## 2-atom Ru cluster on H-passivated Si(111) with one H per surface Si atom, lowest form found, including any reaction with the surface
r2SCAN+rVV10 results
remark: an atom lies within the surface; the lowest form lies wholly beneath the top layer; it reacts with the surface, and a lower structure may well be missing
nearest-neighbor distance to a surface Si atom: 2.38 angstrom
E_adh, frozen free-cluster reference (positive = bound): 8.79 eV